Computed values

[DFT-r2SCAN] H-terminated Si(110) (one H per surface Si atom), one impact of a neutral 25 eV Ar atom, θi = 0°, b = 1.30 Å from H at +1.2 Å and 1.31 Å from Si at 0 Å relative to the top, T_slab = 0 K (remark: not checked against measurements; one trajectory, not a mean): lasting energy change (of the relaxed slab and whatever left it, at rest, over the untouched slab and the free projectile) = 4.03 eV